[r2SCAN+D3(BJ)] VMoSe3Te (space group Imm2): volume = 21.8 Å³ per atom
[r2SCAN+D3(BJ)] Ag4In(10-11) surface (space group #166), 5.1 Å thick layer (remark: doubtful: it includes the strain energy of another functional's geometry): surface energy = 1.01 J/m²
[SCAN+rVV10] Ag10AlAu2Sn3 (space group #25), dopants far apart (remark: doubtful): density of states within about 0.4 eV of the Fermi level = 0.265 states/eV per atom
[PBEsol] AlCNb2 MAX phase, Ca dopant on a Nb site, 1 in every 16 substituted: density of states within about 0.4 eV of the Fermi level = 0.362 states/eV per atom
[r2SCAN] Au5Ni3 (space group #65), Pd dopant on a Ni site (next to 8 Au and 4 Ni), 1 in every 12 substituted: density of states within about 0.4 eV of the Fermi level = 0.781 states/eV per atom, spin polarisation near the Fermi level = -60.21 %, largest spin moment on one atom = 0.743 μB
[MACE-MPA-0 (machine-learned potential)] AlGe2O6Ta, Bi dopant on a Ge site in a sheet, 1 in every 6 substituted: substitution energy = 1.36 eV
[r2SCAN] Zr2AlSi2, (100) film, about 8 Å thick (on the ordered crystal's own axes), with Ga for the outermost Al: calculated band gap = 0.00 eV
[r2SCAN-L] HfMo2N6Nb3 (space group #156), O dopant on a N site (site 5 of 6), 16.7% O-doped: density of states within about 0.4 eV of the Fermi level = 0.432 states/eV per atom